When As1 Cu2 P3 (P-1) is calculated with r²SCAN, the cell volume per atom is 16.8 Å3/atom.
When As3 Na13 Zn4 (R3m) is calculated with PBE, the cell volume per atom is 24.6 Å3/atom.